- ordered Sr₀.₅Ca₀.₅Ga₂ in F-43m, substitutional Na on the Sr site, Na doping level: 25%: DFT (PBEsol) density of states within about 0.4 eV of the Fermi level 0.447 states/eV per atom
- Y2Fe3Al in P63/mmc: DFT (PBEsol) density of states within about 0.4 eV of the Fermi level 0.987 states/eV per atom, spin polarisation near the Fermi level -28.63 %, largest spin moment on one atom 1.597 μB
- ordered MgSnP₀.₅As₁.₅ in C2, substitutional N on the P site, 1 out of 4: DSH calculated widest gap near the Fermi level 1.255 eV, calculated gap between filled and empty levels 1.255 eV
- NaLa2FeO6 in R-3, neutral La vacancy, 30-atom cell: DFT (r2SCAN) calculated widest gap near the Fermi level 0.655 eV, calculated gap between filled and empty levels 0.038 eV
- BiScZr in I4/mmm, substitutional Ta on the Zr site, 1 out of 10: BEEF-vdW (remark: doubtful: it includes the strain energy of another functional's geometry) substitution energy 0.9 eV
- CdSSe₂Zn₂ in I-4m2, substitutional Bi on the Se site, 1 out of 10: DFT (PBEsol) calculated gap between filled and empty levels 0.091 eV
- MgTa2Pd9 in P4/mmm, Mo substituting for Ta, 1 in 8: BEEF-vdW (remark: doubtful: it includes the strain energy of another functional's geometry) substitution energy 1.8 eV
- AsAuTe in Pca2₁, neutral Au antisite on the As site, 24-site supercell: r²SCAN+D3(BJ) mean outward shift of the defect site's first shell of neighbours 0.040 Å, largest shift of a host atom 0.311 Å
- Ga₉La₃Mg₂ in C2/m, neutral La vacancy (next to 14 Ga and 2 Mg), 28-atom host supercell, chemical potentials taken from the elemental phases: DFT (PBEsol) formation energy 2.9 eV
- As₄In₆PSb in P3m1, neutral In vacancy (site 5 of 6), 36-site supercell: DFT (PBEsol) (remark: doubtful: the moment doesn't fit the electron count, so bands are partly filled on this k-mesh) calculated gap between filled and empty levels 0.000 eV
- chalcopyrite silver gallium selenide in I-42d, substitutional Ge on the Se site, Ge doping level: 25%: DFT (r2SCAN) calculated widest gap near the Fermi level 0.405 eV, calculated gap between filled and empty levels 0.405 eV; vs experimental value: undoped AgGaSe2 (I-42d): band gap 1.83 eV (direct)
- ordered GeSe₀.₂₅Te₀.₅S₀.₂₅ in Cm: DFT (PBEsol) mean distance from Te to its 6 nearest neighbours 2.923 Å, mean distance from S to its 6 nearest neighbours 2.876 Å
- MoSe₂Te₄W₂ in P3m1, neutral Te vacancy (site 1 of 4), 36-site supercell: DSH calculated widest gap near the Fermi level 0.695 eV, calculated gap between filled and empty levels 0.695 eV
- HfPdPtSc in F-43m, neutral Sc antisite on the Hf site, 32-atom host supercell, chemical potentials taken from the elemental phases: SevenNet-0 (machine-learned potential) formation energy -0.7 eV
- strontium pyrophosphate (Sr₂P₂O₇) in C2/m: DFT (LDA) calculated band gap 4.8 eV
- Ge₂PbSr₂(100) surface in Cmmm, slab thickness = 6.0 Å: DFT (r2SCAN) surface energy 0.8 J/m2
- MnO₄Pd in P2₁/c: DFT (PBEsol) (remark: doubtful: it relaxed to a cell whose proportions differ from the given one's by over 8%) largest spin moment on one atom 2.257 μB
- CuF₅Rb₂ in P4/mmm: DFT (PBEsol) largest spin moment on one atom 0.929 μB
- C-type lutetium pyrosilicate, substitutional La on the Lu site, 1 out of 6: DFT (PBEsol) substitution energy 0.2 eV
- CaMg3C4O12 in R32, P substituting for O (site 2 of 3), 1 in 24: MACE-MPA-0 (machine-learned potential) substitution energy 6.7 eV
- CSi₄Sn(100) surface in Imm2, slab thickness = 7.1 Å: PBEsol+D3 (remark: doubtful: it includes the strain energy of another functional's geometry) surface energy 1.1 J/m2
- AuBr₄Fr₅(100) surface in I4/mmm, slab thickness = 10.3 Å: DFT (r2SCAN) electron affinity 1.5 eV
- AlClH₄Na₂O₄ in P4/nmm: hybrid DFT (HSE06) calculated widest gap near the Fermi level 6.449 eV, calculated gap between filled and empty levels 6.449 eV
- Cs₂F₆Pb in P-3m1, neutral Cs vacancy, 27-site supercell: hybrid DFT (HSE06) calculated widest gap near the Fermi level 5.332 eV, calculated gap between filled and empty levels 0.000 eV, net spin moment of the cell 1 μB, largest spin moment on one atom 0.166 μB
- Fe4Pt3Cu2 in C2/m: DFT (PBEsol) density of states within about 0.4 eV of the Fermi level 0.784 states/eV per atom, spin polarisation near the Fermi level -46.52 %, largest spin moment on one atom 2.763 μB
- AlMg₂Pd(0001) surface in P6₃/mmc, slab thickness = 8.6 Å: DFT (PBEsol) surface energy 0.9 J/m2
- YSc2Ti3Pt3 in Amm2: hybrid DFT (HSE06) (remark: doubtful: it includes the strain energy of another functional's geometry) formation energy -1.0 eV/atom
- Cu₄MnTe₄ in I-42m: DFT (r2SCAN) net magnetic moment 0.4 μB/atom
- ordered PbSe₀.₃₇₅Te₀.₆₂₅ in Pmm2, neutral Se vacancy (site 3 of 3), 32-atom host supercell, chemical potentials taken from the elemental phases: r²SCAN+rVV10 formation energy 2.7 eV
- FeSn₂Y₆(10-10) surface in P-62m, slab thickness = 20.9 Å: hybrid DFT (HSE06) (remark: doubtful: it includes the strain energy of another functional's geometry) surface energy 1.2 J/m2
- Mg₂Pt₉Ru in P4/mmm: DFT (r2SCAN) lattice constant a 3.909 Å, lattice constant c 11.82 Å
- ordered Zn₀.₅Cd₀.₅SiAs₂ in I-4: hybrid DFT (HSE06) volume 23 Å³/atom